Calculated properties

formula  symmetry  method  magnetic moment [μB per atom]
scheelite-type BaMoO4  I41/a  r²SCANh  0.00
Al$_9$Co$_2$Sr  P6/mmm  r2SCAN meta-GGA  0.00
CdHf$_7$O$_{16}$Sr  R3  r2SCAN meta-GGA  0.00
CaO$_{24}$Pb$_7$Ti$_8$  Pm$\bar{3}$m  HSE06 hybrid DFT  0.00